| Compound | Symmetry | System | Method | Remark | Result |
|---|---|---|---|---|---|
| the gas-phase oxidative addition Rh(CH2CHCH2)(CO)2 + H2O → RhH(CH2CHCH2)(OH)(CO)2 | - | - | ωB97M-V//ωB97X-D3(BJ) | - | quantum tunnelling correction factor at 100 °C from the Eckart model for the highest transition state 2.4; quantum tunnelling correction factor at 200 °C from the Eckart model for the highest transition state 1.7; quantum tunnelling correction factor at 300 °C from the Eckart model for the highest transition state 1.4; quantum tunnelling correction factor at 400 °C from the Eckart model for the highest transition state 1.3 |
| asymmetric 48.2° grain boundary (5 -7 1)/(-1 -1 1) (Σ15) in CsCl-type RuAl | - | - | LAK + Landauer transport | the same calculation in r2SCAN missed its lab check on pure metals' clean boundaries; a form of nearly equal energy has another resistance | RA 1.58 fΩ m²; R̄ (incident from (5 -7 1) grain) 68.0 %; R̄ (incident from (-1 -1 1) grain) 68.8 %; Landauer conductance per unit area 0.4317 ×10¹⁵ S/m² |
| InAs | F-43m, No. 216 | Ca substituting for In at an intrinsic stacking fault (ISF) on (111), charge state -1, relative to its bulk site on the lower-energy side of the polar fault | PBEsol on rescaled r2SCAN geometries (VASP) | not checked against measurements; uncertain by about 0.005 eV from the potential step across the fault | site energy at 0.4 Å from the fault center toward the cation face (hexagonal stacking) -0.073 eV; relative energy of the site in a hexagonally stacked layer 3.1 Å from the fault centre towards the anion-terminated face -0.049 eV |
| Mn substituting for Al at the (101)[010] symmetric tilt grain boundary in θ-CuAl2 | - | 1.08 solute atoms per nm² | RPBE | not checked against measurements; a lower structure of the clean boundary exists | most-stable-site segregation energy, bulk CuAl2 same-site reference, negative when bound -0.12 eV |
| beta-Si3N4 | - | Pt_Si defect, charge 0, atom: N with 3 Si at 1.78 to 1.81 Å and 1 Pt at 2.45 Å, 2.5 Å from the defect | PBEsol ΔSCF on r2SCAN geometries | such values missed their lab check | N 1s BE shift referenced to the same crystallographic site in the pristine host 0.89 eV; N 1s binding energy minus its site-averaged value in the defect-free lattice 0.99 eV |
| Ir adatom on free-standing O-doped 1H-MoTe2 monolayer (one upper-face Te replaced by O) | - | adatom arriving from the upper side, at its relaxed position, 63-atom periodic layer | HSE06+rVV10 on r2SCAN+rVV10 geometries | - | HOMO energy relative to the vacuum level on the atom's side -4.99 eV; LUMO level, with the atom-side vacuum level as zero -4.14 eV |
| amorphous Ga-Zn oxide (Ga:Zn = 1:2) | - | O atom (bonded to 1 Ga and 3 Zn; 3.42 Å from the defect) at interstitial H (charge +1; as a hydroxyl; nearest metals Zn at 2.3 Å, Zn at 2.4 Å, Ga at 2.5 Å, Zn at 2.5 Å and Zn at 2.6 Å) | r2SCAN meta-GGA | such values missed their lab check; a learned potential made the glass; the sign means little, as η is near 1 | C_Q(¹⁷O) -2.08 MHz; electric field gradient asymmetry parameter 0.91 |
| a-InGaZnO4 obtained at a quenching rate of 3 K ps⁻¹ | - | O atom (bonded to 2 In, 1 Ga and 1 Zn; to 2 In and 1 Ga without the defect; 2.05 Å from the defect) at an O vacancy (charge 0; the missing O was bonded to 2 In and 1 Zn; nearest metals In at 1.8 Å, In at 1.9 Å, Zn at 2.0 Å, Ga at 3.0 Å and Zn at 3.4 Å) | r2SCAN meta-GGA | not checked against measurements; a learned potential made the glass; with the core hole its sign may differ | initial-state chemical shift of the O 1s binding energy from its mean in the defect-free film 0.25 eV; initial-state ΔBE(O 1s) vs. the same atom without the defect 0.37 eV |
| RuO(cymene) adsorbed on Ru(0001) | - | cymene: p-cymene | rev-vdW-DF2 | this method missed its lab check | E_form using solid Ru and CH4, H2O and H2 gases as references 7.42 eV |
| polar orthorhombic (Pca21) HfO2 with Ca on 3.12% of the cation sites and compensating vacancies on 1.56% of the O sites | - | (111) film, 0% biaxial strain, Hf31CaO63 SQS cell, homogeneous polarization switching via the tetragonal phase | r2SCAN+rVV10 | not checked against measurements | polarization switching barrier 66.8 meV per formula unit; energy difference between the reversed and initial states at fixed dopant positions 17.3 meV per formula unit; P_sp (half the switching charge along c) 49.4 μC cm⁻²; P_s (⊥ film plane) 28.8 μC cm⁻² |
| amorphous HfO2 with 6.7 OH per nm² | - | F atom (bonded to W, and to Hf of the surface) of intact adsorbed WF6, coverage 0.84 per nm² | r2SCAN ΔSCF on r2SCAN+rVV10 geometries | its lab check passed, but had no case like this; one small patch, and a learned potential made the glass; partly dissociated, with a bond stretched by over 18%; a bond of the surface opens | binding energy E_b of the fluorine 1s level with respect to the vacuum level of the surface without adsorbates (calibrated to one measured line) 689.38 eV |
| reaction [VO2(C2H4O2)(H2O)3]⁺ ⇌ [VO(C2H3O2)(OH)2(H2O)] + H2O + H⁺ in aqueous solution | - | ligand, in any protonation state: acetate | PBE0-D3(BJ)/SMD//B3LYP-D4 with no outer waters and a literature proton hydration energy | the same calculation in ωB97M-V/SMD missed its lab check; the method's mean absolute error on like measurements is 4.1 log units | negative base-10 logarithm of the acid dissociation constant at 25 °C -5.2 |
| 4H-SiC | - | Ti_Si–V_C pair, 4H polytype, charge -1, spin 1/2, on the hexagonal site of C and the quasi-cubic site of Si, about Cs symmetry, nucleus: Ti with 3 C at 2.07 to 2.19 Å and 1 Si at 2.63 Å, part of the defect and with the most spin | HSE06 hybrid DFT | - | N↑ − N↓ in the atom's Voronoi cell 0.327 electrons; site-projected net spin of s character (PAW sphere) 0.003 electrons; integrated p spin density inside the atomic PAW sphere 0.032 electrons; atomic d spin population ρ_d (PAW sphere) 0.202 electrons |
| Ag(111) at a terrace loading of 0.9 Cl/nm² | - | etch step *Ag + *Cl → AgCl(g) (the Ag is an adatom, and takes Cl from the terrace), cell area 1.15 nm² | RPBE//r2SCAN+rVV10 | not checked against measurements; the saddle may be that of another motion | E_act 0.05 eV; E_a,rev (from the adsorbed products) 0.02 eV; effective barrier including desorption, defined as the largest rise from any state to a later state 1.08 eV |
| the reaction SiCl3* → SiCl2* + Cl* on Si-terminated tetragonal WSi2(112) | - | - | r2SCAN+rVV10//rev-vdW-DF2 | the same calculation in rev-vdW-DF2 missed its lab check | transition-state energy relative to the adsorbed reactant 0.26 eV |
| diamond cubic Si | Fd-3m | interstitial W, with the pure elements as reservoirs | r2SCAN with HSE06 band edges | a lower state may be missing; not checked against measurements | defect formation enthalpy with the Fermi energy at midgap 3.31 eV; equilibrium charge state for a mid-gap Fermi level 0.00 e |
| neutral N atom interacting with a neutral Ne atom in vacuum | - | state: lowest found, energy reference: free atoms | scalar-relativistic MP2 | not checked against measurements | interatomic potential energy U(r) at r = 1.3 Å 6.322 eV; interatomic potential energy U(r) at r = 1.4 Å 5.245 eV; interatomic potential energy U(r) at r = 1.5 Å 4.238 eV; interatomic potential energy U(r) at r = 1.6 Å 2.920 eV; interatomic potential energy U(r) at r = 1.8 Å 1.363 eV; interatomic potential energy U(r) at r = 2 Å 0.621 eV |
| W(110) at a terrace loading of 3.5 Br/nm² | - | etch step *WBr + *Br → WBr2(g) (the W is an adatom, and takes Br from the terrace), cell area 1.13 nm² | RPBE//r2SCAN+rVV10 | not checked against measurements; its electronic state is in doubt; the open-shell product is less sure | ΔE_r for forming the separated products 5.52 eV |
| bond-breaking step that turns adsorbed CH3CO into adsorbed CH3C plus oxygen adatom on Ni/Si-terminated NiSi(111) | - | - | rev-vdW-DF2 | not checked against measurements | surface reaction energy ΔE, each adsorbate in its own cell -0.76 eV |
| reaction [Pt(H2O)4]²⁺ + C2H7NO ⇌ [Pt(C2H7NO)(H2O)2]²⁺ + 2 H2O in aqueous solution | - | ligand, in any protonation state: ethanolamine | DLPNO-CCSD(T)/CBS//B3LYP-D4 plus ωB97M-V/SMD solvation with no outer waters | the same calculation in ωB97M-V/SMD missed its lab check; the method's mean absolute error on like measurements is 9.5 log units | log K for binding at 25 °C 20.7 |
| thin melt-quenched Ru film on fcc Rh(111) | - | surface cell of 100 Å², layer of 32 atoms/nm², ensemble average over 2 samples | r2SCAN meta-GGA | a learned potential made the layer | average Rh-Ru bonding distance, added atoms to substrate atoms 2.69 Å |
| (100) surface of Si0.5Ge0.5 in the 2×1 reconstruction with one H at each end of every dimer | - | etch step (*Si)2(*SiH)Ge(OH) + H2O(g) → (*Si)2Ge(OH)2 + *SiH2 (H2O breaking the Ge-Si dimer bond), cleavage of the 2.46 Å bond of the Ge initially coordinated by O at 1.81 Å and Si at 2.40, 2.42 and 2.46 Å, cell area 1.22 nm² | rev-vdW-DF2//r2SCAN+rVV10 | not checked against measurements; one random arrangement of the alloy | reactant adsorption energy (negative if bound) -0.48 eV; energy of reaction (infinitely separated reactants to product) -0.27 eV |
| clean TiN(100) | - | reaction Hf(NMe2)4 → C8H23HfN4* + H* (by C-H scission, on the surface's metal atoms; Hf(NMe2)4 = tetrakis(dimethylamido)hafnium) at a full inhibitor layer of butanal (bound by butanal → C4H7O* + ½ H2; 5.6 per nm²), less one molecule per cell,, 1.78 nm² periodic slab, gas held at 10 Pa | transition-state theory on r2SCAN+rVV10 | not checked against measurements; a higher saddle may lie on the way; an unconfirmed saddle; assumes that the H is carried off; with estimated vibrations | log10 of the net rate per site in s⁻¹ at 150 °C, ignoring competing reactions -25.4; log10 of the net rate per site in s⁻¹ at 250 °C, ignoring competing reactions -22.0; log10 of the net rate per site in s⁻¹ at 350 °C, ignoring competing reactions -19.7 |
| rutile SnO2 | P42/mnm | S on O's site, charge 0, atom: O with 3 Sn at 2.03 to 2.10 Å, 2.8 Å from the defect | PBEsol ΔSCF on r2SCAN geometries | such values missed their lab check | O 1s binding energy shift with respect to the pristine bulk -0.21 eV |
| amorphous In-Ga-Zn oxide (In:Ga:Zn = 3:1:1) | - | In atom (with a share of the trapped electrons; neighbours O at 2.15, 2.18, 2.21, 2.22 and 2.25 Å; nearest metal In at 2.89 Å; 2.55 Å from the defect) at interstitial H (charge -1; as a hydroxyl; nearest metals Zn at 2.3 Å, Zn at 2.5 Å, In at 2.5 Å, In at 2.8 Å and Ga at 3.0 Å) | LAK on r2SCAN geometries | such values missed their lab check, which had only other elements; a learned potential made the glass; metals trap two of the electrons, and in HSE06 such forms are almost never as stable as charge +1; includes a lasting rearrangement of the glass | C_Q (e²qQ/h) of ¹¹⁵In 132 MHz; electric field gradient asymmetry parameter 0.81 |
| the reaction CH2OH* → CHOH* + H* on Co/Si-terminated CoSi2(110) | - | - | rev-vdW-DF2 | - | carbon-hydrogen distance in the activated complex (bond being broken) 1.58 Å; ν_imag of the transition state (magnitude, slab frozen) 700 cm-1; net QTAIM charge on the adsorbate in the transition state -0.78 e; ZPE correction to E_a,fwd -0.15 eV |
| near-surface diffusion of B deeper into Al/Ni-terminated NiAl(110) | - | 1.4 B/nm², most stable site at depth ≤ 2.15 Å → most stable site at 2.15–4.3 Å depth | RPBE + harmonic transition-state theory on rescaled rev-vdW-DF2 geometries and vibrations | not checked against measurements | log₁₀(k/s⁻¹) at 200 °C 3.1; log₁₀(k/s⁻¹) at 300 °C 4.9; log₁₀(k/s⁻¹) at 400 °C 6.1 |
| a-MoO3 surface (4.1 OH nm⁻²) representing the native oxide of molybdenum | - | reaction Ru(tmm)(CO)3 → Ru(tmm)(CO)2* + CO (Ru(tmm)(CO)3 = tricarbonyl(trimethylenemethane)ruthenium), 1.46 nm² periodic slab, gas held at 10 Pa | transition-state theory on HSE06-D3(BJ)//r2SCAN+rVV10 | r2SCAN+rVV10 missed its lab check on sticking probabilities; a lower path may exist; its electronic state is in doubt; may be too low, as electrons probably enter the slab's coarsely sampled conduction band; one patch of a glass that a learned potential made; with estimated vibrations | log10 of the first-order rate constant for reaction of the adsorbed species, in s⁻¹, at 250 °C -6.1 |
| Si_Sc defect 0.2 Å beneath the Al/Sc-terminated (111) surface of Al3Sc | - | - | r2SCAN+rVV10 on rescaled rev-vdW-DF2 geometries | the same calculation in rev-vdW-DF2 missed its lab check on pure metals | E_f(Si_Sc) with respect to solid Si and Sc 2.55 eV; energy of segregation from the corresponding site 4.9 Å deep to this site (negative if favorable) -0.94 eV |
| C_Si near the interface of SiO2 with the polar (0001) and (000-1) faces of 4H-SiC | - | 1.4 Å beneath the SiO2-covered (000-1) C face of 4H-SiC, interface 2, site coordinated to 4 C | r2SCAN meta-GGA | one site in one model; shallow levels aren't counted; includes a wider rearrangement of the stack | trap charge state in equilibrium with E_F at E_v of 4H-SiC 2 e; stable charge state at the CBM of 4H-SiC 0.00 e |
| gas-phase reaction InBr3 → InBr2 + Br | - | - | a collision-limit estimate on CCSD(T)//PBE0-D3(BJ) | not checked against measurements | log10 of the upper-bound first-order rate constant (s⁻¹) in the high-pressure limit at 200 °C -16.5; log10 of the upper-bound first-order rate constant (s⁻¹) in the high-pressure limit at 300 °C -10.6; log10 of the upper-bound first-order rate constant (s⁻¹) in the high-pressure limit at 400 °C -6.4 |
| polar orthorhombic (Pca21) HfO2 with Cr on 12.5% of the cation sites and compensating vacancies on 3.12% of the O sites | - | zero stress, single Hf28Cr4O62 SQS, single domain, axis 1 ∥ long axis, axis 3 ∥ P (fluorite reference) | GGA-PBEsol | not checked against measurements | 33 component of the piezoelectric strain tensor d -1.6 pm/V; 31 component of the piezoelectric strain tensor d -1.7 pm/V; 32 component of the piezoelectric strain tensor d -1.9 pm/V; 15 component of the piezoelectric strain tensor d -2.2 pm/V; 24 component of the piezoelectric strain tensor d 6.9 pm/V; clamped-film piezoelectric coefficient d33,f along c -2.78 pm/V |